According to ωB97X-D3(BJ), gaseous GaBr3(NHMe2)⁻ (doublet, anion of: tribromo(dimethylamine)gallium) has a minimum Ga–Br distance between central atom and ligand of 2.449 Å, a longest Ga–Br distance from the central atom to a ligand of 2.624 Å, a Ga–N distance of 2.168 Å, a smallest bromine–gallium–bromine angle of 104 degrees, a max. bond angle Br-Ga-Br of 146 degrees and a smallest ∠(Br–Ga–N) of 82 degrees.
At the ωB97X-D3(BJ) level, gaseous GaBr3(NHMe2)⁺ (doublet, cation of: tribromo(dimethylamine)gallium) shows a minimum Ga–Br distance between central atom and ligand of 2.226 Å, a longest Ga–Br distance from the central atom to a ligand of 2.363 Å, a Ga–N distance of 1.987 Å, a smallest bromine–gallium–bromine angle of 76 degrees, a max. bond angle Br-Ga-Br of 125 degrees and a smallest ∠(Br–Ga–N) of 106 degrees.